First-principles data

crystal & symmetry & method & computed bandgap [eV] \\
\hline
C20H12FeN8Pd & P-1, triclinic & HSE06 & 2.88 \\